Computed values

formula  symmetry  method  remark  Drude plasma energy (along c) [eV]
W3Rh2Pt  #123  GGA-PBEsol  doubtful  4.511